First-principles data

hybrid DFT (HSE06) run on AlIn3Sb3As [Pmm2] finished: V/N = 31.7 Å3/atom
optB86b-vdW run on PbSrSeO6 [P312] finished: m_h* (harmonic average over directions) = 4.375 m_e
WC run on SnScMg2 [P4/mmm] finished: density of electronic states g(E) within roughly 0.2 eV on either side of the Fermi level = 0.377 states/eV per atom, mean Fermi velocity ⟨v_F⟩ = 6.392 10⁵ m/s
hybrid DFT (HSE06) run on NiV [P21/m] finished: density of electronic states g(E) within roughly 0.2 eV on either side of the Fermi level = 0.787 states/eV per atom, mean Fermi velocity ⟨v_F⟩ = 3.734 10⁵ m/s, G_Hill = 92.07 GPa, Young's modulus (Voigt–Reuss–Hill average) = 243.3 GPa, Poisson's ratio (Voigt–Reuss–Hill average) = 0.321, longitudinal acoustic velocity (polycrystalline average) = 6.654 km s⁻¹
rVV10 run on TlClBr2 [P1] finished: heat of formation = -0.77 eV atom⁻¹
HSE06+BSE run on alpha-quartz SiO2, +2.25% [1-100]/[0001] shear strain finished: lowest direct exciton binding energy = 1.230 eV, index of refraction n at a wavelength of 589 nm accounting for electron-hole attraction = 1.599; vs experimental value: unstrained SiO2 (quartz, P3121): refractive index 1.553 (at 589.3 nm, 293 K); unstrained SiO2 (α-quartz, P3121): exciton binding energy 0.6 eV (single crystal, approximate, absorption edge minus first exciton peak)
hybrid DFT (HSE06) run on Ag2CdSnBr6 [R3], on the lattice of Na2CdSnBr6 finished: calculated direct gap E_g,dir = 3.290 eV
MACE-MPA-0+D3(BJ) (machine-learned potential) run on SrCaZnS3 [C2/c] finished: heat of formation = -1.65 eV atom⁻¹